Computed values

DFT-r2SCAN predicts that monoclinic LiAuS2 (space group No. 12) has a volume of 19.2 A^3/atom. DFT-r2SCAN gives Nb2NiAl3 (space group P63/mmc) a volume of 14.8 A^3/atom.